Computed values

We ran HSE06 on MnAlO3 [R-3] (remark: not the ground state) and found that its net magnetic moment is 0.8 μB per atom.